## clean TiN (100) facet, MoOCl4 adsorbed on a full inhibitor layer of ethanol (bound by EtOH → C2H5O* + ½ H2; 6.7 per nm²), 1.78 nm² of surface per supercell
r2SCAN+rVV10 results
remark: the adsorbed precursor is ionized, so this holds only at about one per cell
shortest distance from the molecule's O to an inhibitor's H: 2.19 Å
height of the precursor's Mo above the undisturbed layer's top heavy atom: 2.6 Å
net Bader charge of the adsorbed molecule: -0.84 e

## t-phase Hf<sub>0.25</sub>Zr<sub>0.75</sub>O<sub>2</sub> (P42/nmc) with 6.25% Ba (cation-site basis) and 3.12% compensating O vacancies (O-site basis), unstressed, disorder represented by a single Zr<sub>23</sub>Hf<sub>7</sub>Ba<sub>2</sub>O<sub>62</sub> quasirandom cell
r2SCAN+rVV10 results
remark: the tetragonal cell is distorted, and is tetragonal only on average
mean Bader charge of Ba: 1.55 e
mean Bader charge of Zr: 2.69 e
mean Bader charge of Hf: 2.73 e
mean Bader charge of O: -1.35 e

## dissociation of adsorbed SiClCH3 into adsorbed CH3 and SiCl on Si-terminated ZrSi2(021) (lattice parameters c < a < b)
r2SCAN+rVV10//rev-vdW-DF2 results
remark: the same calculation in rev-vdW-DF2 missed its lab check
activation barrier from the adsorbed reactant: 1.46 eV

## YAG garnet, La<sub>Al</sub> defect, at the 16a Wyckoff position, CN = 6 (O), d<sub>avg</sub> = 1.92 Å, Δμ<sub>i</sub> = 0 for all exchanged species, referenced to the pure elements
r2SCAN with HSE06 band edges results
remark: not converged with the cell's size; not checked against measurements
formation energy with Fermi level in mid gap: 2.01 eV
most stable charge with Fermi level in mid gap: 0.00 e